crystal; symmetry; theory; volume after relaxation with a machine-learning potential only [Å³/atom]; ML-potential formation energy at its own relaxed geometry [eV per atom]; ΔE_hull from MLFF-only structural relaxation [meV per atom]
AgPbO3; R3c; a learned potential, which relaxed it where DFT didn't; 13.30; -0.439; 167